First-principles data

Task: estimate the rev-vdW-DF2 result for the reaction SiH2* → SiH* + H* on Ru/Si-terminated CsCl-type RuSi(110) (remark: not checked against measurements).
Answer: reaction energy E_rxn, non-interacting separate adsorbates 0.11 eV

Q: What does r2SCAN+rVV10 give for the reaction MoOF4 → MoOF3* + F* on wurtzite CoO(0001) with 5.7 bridging OH per nm² (a model of native cobalt oxide) (supercell area of 1.40 nm²) (remark: not checked against measurements; other bonds change too)?
A: The ΔE, separated reactants → adsorbed products is -2.85 eV.